Calculated properties

formula & symmetry & case & theory & remark & result \\
\hline
the gas-phase protolysis Mo((CH3)3CN)2Cl2 + N2H4 → Mo((CH3)3CN)2(NH2NH)Cl + HCl & - & - & PW6B95-D3(BJ)//ωB97X-D3(BJ) & the same calculation in ωB97M-V missed its lab check on activation energies & 298 K enthalpy of the transition structure for elementary step 2 of 2 on the singlet PES relative to infinitely separated reactants 24.0 kJ mol⁻¹ \\
protonolysis reaction Ta(NH2)2F3(g) + NH3(g) → Ta(NH2)3F2(g) + HF(g) & - & - & transition-state theory with Eckart tunneling on CCSD(T)//ωB97X-D3(BJ) & the same calculation in ωB97M-V missed its lab check on rates; its basis overbinds saddles with such heavy atoms, so the barrier is probably too low & log10 of the bimolecular rate constant in cm³/(molecule·s) at 100 °C (high-pressure limit) -22.6; log10 of the bimolecular rate constant in cm³/(molecule·s) at 200 °C (high-pressure limit) -20.7; log10 of the bimolecular rate constant in cm³/(molecule·s) at 300 °C (high-pressure limit) -19.5; log10 of the bimolecular rate constant in cm³/(molecule·s) at 400 °C (high-pressure limit) -18.6 \\
initially clean α-Al2O3(0001) after substitution of O by 2 Cl (2.9 nm⁻²) & - & recoil ejection of AlCl from the surface, kick along the outward normal to the group fragment of 1 Al and 1 Cl as a whole with ligands that it shared with its neighbours, which has 3 Al-O and 1 Cl-Al bonds to the surface and whose Al lies 2.31 Å below the highest atom, 1.37 nm² cell at 0 K, one trajectory after a recoil of 22.56 eV & r²SCAN molecular dynamics & - & force pulling the fragment of 1 Al and 1 Cl back (at 60.58 fs) 0.57 eV/Å; force pulling the fragment of 1 Al and 1 Cl back (at 72.69 fs) 0.41 eV/Å; force pulling the fragment of 1 Al and 1 Cl back (at 85.25 fs) 0.34 eV/Å; force pulling the fragment of 1 Al and 1 Cl back (at 96.45 fs) 0.24 eV/Å \\
CuAl2 & I4/mcm & V migration by the vacancy mechanism, on Al's site, paired with a vacancy of Al & RPBE on r²SCAN geometries & the same calculation in r2SCAN missed its lab check; an upper bound & activation energy for diffusion with a frozen-in vacancy concentration 0.63 eV \\
[AsO2(C2O4)(OH)]2- in aqueous media & - & distorted tetrahedral, singlet, ligand bound by 1 carboxyl O; ligand, in any protonation state: oxalate & B3LYP-D4/C-PCM with no outer waters & - & As–O(carboxyl) bond length 1.873 Å; arsenic–oxo bond distance 1.650 Å; As–O(hydroxide) bond distance 1.769 Å \\
CoCl2(10-14) with an extra CoCl2 formula unit & - & added Co atom (originally bonded to 4 Cl) carrying 1 NMe3, A = 1.49 nm² per surface cell & r²SCAN+rVV10 & - & Bader net atomic charge (NAC) of Co 1.16 e; Q_Bader(ligands, total) 0.17 e; distance the Co atom is displaced outwards 0.65 Å; d_min(Co–surface) 2.22 Å; number of bonds still linking the Co atom to the surface 3 \\
amorphous SiO2 with a surface OH density of 4.1 nm⁻² & - & adsorbed product of the step O-H* + O-SbCl2* → (O)2SbCl* + HCl (earlier: SbCl3 binds at O-H and loses Cl as HCl), adsorbed at an areal density of 0.69/nm² & r²SCAN on r²SCAN+rVV10 geometries & one small patch, and a learned potential made the glass; the surface is metastable, as it has a lower form; the product may have lower forms & adsorbate-induced VL shift vs. the surface before adsorption 0.05 eV \\
As vacancy in the interfacial region of pseudomorphic In0.5Ga0.5As on InP(001) & - & 0.8 Å into In0.5Ga0.5As from interface no. 1, site having 1 Ga and 3 In atoms as bonding partners & HSE06 & one site in one model & total spin magnetic moment (q = +1) 0.00 μB; shortest In-In distance across the vacancy in charge state +1 3.45 Å \\
cubic indium sesquioxide & - & vacancy–Hf defect pair (V_O–Hf_In), In sublattice position coordinated by 6 O atoms, mean separation 2.19 Å, total spin magnetization 1 μB (charge state +2), 0 μB (charge state +1) & DD-r²SCAN & the pair isn't bound at some charges; the host also self-traps holes; such values missed their lab check & vertical emission energy for radiative hole capture at charge state +1 2.05 eV \\
amorphous In-Ga-O with In:Ga = 3:1 & - & O atom (bonded to 2 In and 2 Ga; 2.52 Å from the defect) at an O vacancy holding one H (charge +1; as H on metal; the missing O was bonded to 3 In and 1 Ga; nearest metals In at 2.1 Å, Ga at 2.2 Å, In at 2.2 Å, In at 2.5 Å and In at 3.4 Å) & r²SCAN & not checked against measurements; a learned potential made the glass; without the cell's charged background, about 0.2 eV higher per unit of positive charge; with the core hole its sign may differ & initial-state ΔBE(O 1s) vs. the O mean in the defect-free film 0.37 eV; defect-induced initial-state shift in the O 1s binding energy of the same atom 0.45 eV \\
amorphous Zn2SiO4 & - & reaction Zn-O + HF → Zn-F + H-O of one molecule with one Zn-O bond, at one 1.95 Å bond picked as typical, with the attacked Zn bonded to 4 O, and the leaving O to 1 Si and 2 Zn at angles of 109° and 135° to the bond & transition-state theory on r²SCAN+rVV10 & not checked against measurements; a learned potential made the glass; other bonds change too; may be several orders of magnitude too high; the search is unsure in glasses with a metal; includes the molecule's move from another atom, where it may react more easily; rough, as the saddle's unstable mode wasn't resolved; the attacked bond doesn't fully break; a higher saddle may lie on the way; no tunnelling or back reaction & log₁₀ k (k in s⁻¹, from the reactant complex, 25 °C) -4.5 \\
(0001)-oriented β-Si3N4 with 6.0 NH2 and 6.0 NH surface species per nm² & - & band of the symmetric N-H stretch of hydrogen-bonded NH2 bonded to Ru and Si (one mode per cell) at the reacting site after the step Ru(dmbd)(CO)3 → Ru(dmbd)(CO)2* + CO (dmbd = 2,3-dimethylbutadiene), A_cell = 1.5 nm² & r²SCAN+rVV10 & the product may have lower forms & d_avg of the bonds involved in the stretching mode 1.023 Å; bond-projected interatomic force constant in Cartesian coordinates 37.6 eV/Å²; hydrogen-bonding distance r(H···N) 2.16 Å \\
amorphous indium germanium oxide (In:Ge = 5:1 in atomic ratio) with interstitial hydrogen & - & mean value over the sites & DD-PBE0 & a learned potential made the glass; not checked against measurements; some of its traps are shallow in r2SCAN, and may ionise in a larger cell & transition level ε(+/−) measured down from the CBM -0.62 eV; (+1/-1) charge transition level below the conduction band minimum, after any downhill hop in each charge state -0.63 eV \\
(001)Ge/GeO2 structure (model no. 2) & - & O atom (bonded to 2 Ge at 1.75 Å with an angle of 123°; 3.7 Å from the defect's centre; 1.8 Å into the amorphous GeO2 from the interface) at a Ge dangling bond (backed by three Ge) (charge 0; spin moment 1 μB; at the interface) in a stack & HSE06 ΔSCF & atoms' shifts narrowly missed their lab check; one small model of the interface; the mean of any spin-split line & O 1s chemical shift from the average binding energy in the bulk-like region of the amorphous GeO2 in the absence of the defect -0.67 eV \\
As2Se3 & C2/m & interstitial Ta, with the pure elements as reservoirs & HSE06 & a lower state may be missing; the guest may have taken a host atom's site; an unsure finite-size correction; a hybrid suits this metal reservoir poorly; not checked against measurements & formation energy E_f of the defect with charge +5 for a Fermi level at the top of the valence band -2.58 eV \\
O_C–H complex near the interface between SiO2 and the polar faces of 4H-SiC & - & 4H-SiC(0001) Si-face/SiO2, interface no. 1, 4.2 Å on the semiconductor side & HSE06 & one site in one model; a metastable level; this method missed its lab check & +3/+2 CTL referenced to the 4H-SiC VBM 1.37 eV \\
Mo((CH3)3CN)2(N(CH3)2)2 adsorbed on Mo(321) precovered with 16.2 B per nm² & - & lateral cell area: 1.67 nm² & rev-vdW-DF2 & an adsorbed state may be short-lived & Bader net charge Q_ads -1.21 e; adsorbate-induced work function change -1.47 eV; harmonic ν_max of the adsorbate 3078 cm⁻¹ \\
plasma-free ALD of Ti5Si3 on Si/Ti-terminated Ti5Si3(0001) using Ti(CH3CH(CH3)O)4 followed by SiCl4 and then H2 & - & doses: 10 Pa for 2 s then 100 Pa for 10 s then 100 Pa for 10 s, with 5 s purges & a mean-field microkinetic model on r²SCAN+rVV10//rev-vdW-DF2 (worse than guessing on published processes) & this model missed its lab check; the model has no sink for the precursor's carbon, so any that stays limits growth; some by-products' volatility is assumed; no growth of Ti5Si3, with solid TiCl3 favoured; that may be false, as this functional puts deposition too far uphill & net number of Si atoms deposited per unit area per cycle at 100 °C 0.00 atoms/nm²; net number of Ti atoms deposited per unit area per cycle at 100 °C 0.00 atoms/nm²; net number of Si atoms deposited per unit area per cycle at 200 °C -0.020 atoms/nm²; net number of Ti atoms deposited per unit area per cycle at 200 °C -0.033 atoms/nm² \\
Sb at the coincidence interface of Mo(110) with β-Si3N4(0001) & - & one solute atom per 1.05 nm², matched at 15:2 surface cells, rotated by 19.5°, Si3N4 strained by 3.6% and 1.5% & RPBE & the same calculation in r2SCAN missed its lab check; an idealized interface, with no sites tried inside the Si3N4; the fracture surfaces are metastable; the parted face has a broken bond, near which the guest sits; includes a transfer of charge that parted faces wouldn't have & Rice-Wang change in cleavage work per impurity atom (negative when embrittling), impurity left on the Si3N4 side of the cleaved interface -1.22 eV \\
amorphous SiOCN containing 11 atomic percent hydrogen (modeled as Si40O40N18C10H14) & - & reaction Si-O + HCl → Si-Cl + H-O of one molecule with one Si-O bond, attack on one representative Si center with 2 O, 1 N and 1 C neighbors, breaking its 1.66 Å bond to the O that bridges 2 Si at 120° & rev-vdW-DF2 on r²SCAN+rVV10 geometries & not checked against measurements; the glass is a bond-switching model & E(pre-reaction complex) − E(empty glass) − E(free molecule) -0.01 eV \\
amorphous Ga-Zn-O with Ga:Zn = 1:1 & - & Ga atom (with a share of the trapped electrons; neighbours O at 1.89, 1.93 and 1.98 Å; nearest metal Ga at 2.54 Å; 1.55 Å from the defect) at an O vacancy (charge 0; the missing O was bonded to 2 Ga and 1 Zn; nearest metals Ga at 1.5 Å, Ga at 1.7 Å, Zn at 2.5 Å, Ga at 3.5 Å and Ga at 3.8 Å) & r²SCAN & such values missed their lab check; a learned potential made the glass & ⁷¹Ga C_Q 26.0 MHz; electric field gradient asymmetry parameter 0.76 \\
2H-tungsten diselenide & P6_3/mmc, no. 194 & O–Nb defect pair (O_Se–Nb_W), 2H polytype, at the measured lattice, charge -1, atom: Nb with 1 O at 2.11 Å and 5 Se at 2.56 to 2.58 Å, part of the defect & r²SCAN & - & QTAIM atomic charge of Nb in the ground state 1.57 e \\
amorphous In-Zn-O with In:Zn = 1:5 & - & In atom (with a share of the trapped electrons; neighbours O at 2.16, 2.17 and 2.21 Å; nearest metal Zn at 2.77 Å; 1.7 Å from the defect) at an O vacancy (charge 0; the missing O was bonded to 2 In and 2 Zn; nearest metals In at 1.7 Å, Zn at 1.9 Å, Zn at 2.1 Å, In at 2.9 Å and Zn at 3.2 Å) & r²SCAN & a learned potential made the glass; it may ionize in a larger cell & excess s-electron population in the atomic sphere over that of the same atom in the absence of the defect 0.17 \\
gaseous W(OH)3 & - & name: trihydroxotungsten & G0W0@ωB97X-D3(BJ)//ωB97X-D3(BJ) & not checked against measurements; a ground state's spin is unsure & negative of the energy of occupied level 7 relative to vacuum, counted from the highest, degenerate levels grouped 16.6 eV; negative of the energy of occupied level 8 relative to vacuum, counted from the highest, degenerate levels grouped 16.9 eV; negative of the energy of occupied level 9 relative to vacuum, counted from the highest, degenerate levels grouped 17.3 eV; negative of the energy of occupied level 10 relative to vacuum, counted from the highest, degenerate levels grouped 30.5 eV \\